Computed values

CoCu4 (R-3m) by PET-OMat-S (machine-learned potential) => E_f 0.1 eV per atom
AlCo (Pm-3m), with the lattice vectors of IrAl by DFT (PBEsol) => magnetization M 0.0 μB/atom
GeO8Zr3 (Pmmm), uniaxially strained by +3% along [010], zero transverse strain by LAK => calculated min. direct gap 1.764 eV
AsBaCdF (P4/nmm) by HSE06@PBE => calculated band gap Eg 1.7 eV
8H-CSi, initial symmetry P63mc by non-SCC DFTB (tight binding) => C44 168.5 GPa, Poisson's ratio (Voigt–Reuss–Hill average) 0.141, Vickers hardness predicted by an empirical model 28.14 GPa, longitudinal wave speed cL in a polycrystal 11.89 km/s, polycrystalline transverse sound velocity 7.682 km/s, Debye temperature derived from elastic moduli 1145 K; vs measured: CSi (3C, F-43m): Debye temperature 1200 K (300 K); CSi (6H, P63mc): Knoop hardness 2460 kgf/mm², or 24.12 GPa; CSi (phase not stated): transverse speed of sound 7640 m/s (ceramic, density 3.1 g/cm3, acoustic microscopy pulse echo); CSi (α, P63mc): longitudinal speed of sound 12200 m/s (ceramic); CSi (α, wurtzite, P63mc): Poisson's ratio 0.16
ordered CdS0.5Te0.5 (R3m), +3% [1-100] uniaxial strain by DFT (PBE) => strain energy per atom 3.535 meV atom⁻¹, uniaxial tensile stress (negative in compression) 1.230 GPa
B3FeTa (Cmcm) by DFT (PBE) => E_f -0.6 eV per atom
Ag2BiIn2 (P3m1) by PET-OMat-S (machine-learned potential) => E_f 0.0 eV per atom
LaLu2O6Y (P4/mmm) by MS2 => electron effective mass 0.64 mₑ
ordered MoSe1.5Te0.5 (P3m1), -0.5% [11-20] uniaxial strain by SevenNet-0+D3(BJ) (machine-learned potential) => volume per atom 21 Å^3/atom
Cu2MgSe2 (P-4m2), -0.5% [100] uniaxial strain by DFT (PBEsol) => volume per atom 19 Å^3/atom
CNNbTa (R3m), biaxially strained by +2% in the (10-10) plane by PET-OMat-S (machine-learned potential) => strain energy per atom 13.98 meV atom⁻¹, avg. in-plane stress (+ = tension) 9.698 GPa